Computed values

Mg2InSbTe2 (P63mc) was studied in G0W0@r2SCAN, where its G0W0 Fermi surface complexity factor for holes equals 3.6, its G0W0 hole effective mass along the lightest direction equals 0.15 m0, its assured Fermi surface complexity factor for holes from G0W0 equals 3.6 and its assured m*_DOS,h (G₀W₀) equals 0.53 m0.
ZrSnSi2Se6 (Pc, no. 7) was studied in G0W0@r2SCAN, where its G0W0 Fermi surface complexity factor for holes equals 1.2, its G0W0 hole effective mass along the lightest direction equals 0.57 m0, its G0W0 hole effective mass along the heaviest direction equals 2.23 m0, its assured Fermi surface complexity factor for holes from G0W0 equals 1.2 and its assured m*_DOS,h (G₀W₀) equals 1.01 m0.
Within G0W0@r2SCAN, Ba2HfO4 (I4/mmm) is found to have a G0W0 Fermi surface complexity factor for holes of 4.3, a G0W0 hole effective mass along the lightest direction of 0.88 m0, a G0W0 hole effective mass along the heaviest direction of 2.70 m0, an assured Fermi surface complexity factor for holes from G0W0 of 4.3 and an assured m*_DOS,h (G₀W₀) of 4.19 m0.
ZnB2S4 (I-4) was studied in G0W0@r2SCAN, where its G0W0 Fermi surface complexity factor for holes equals 2.4, its G0W0 hole effective mass along the lightest direction equals 0.99 m0, its G0W0 hole effective mass along the heaviest direction equals 1.01 m0, its assured Fermi surface complexity factor for holes from G0W0 equals 2.2 and its assured m*_DOS,h (G₀W₀) equals 1.62 m0.
Ba2HfTiO6 (Fm-3m, no. 225) was studied in G0W0@r2SCAN, where its G0W0 Fermi surface complexity factor for holes equals 4.8, its G0W0 hole effective mass along the lightest direction equals 1.93 m0, its G0W0 hole effective mass along the heaviest direction equals 1.93 m0, its assured Fermi surface complexity factor for holes from G0W0 equals 3.7 and its assured m*_DOS,h (G₀W₀) equals 4.16 m0.